DFT-HSE06 predicts that Cu3Au-type NbIr3 ([111] axis strained by +3%, remaining dimensions unchanged) has a lowest optical-branch frequency at the BZ center (negative for an imaginary mode) of 112.5 1/cm.